{"formula": "Mg1 O4 Ti2", "sg": "I41/a", "xc": "r2SCAN+U", "volume [Å³ per atom]": 11.2}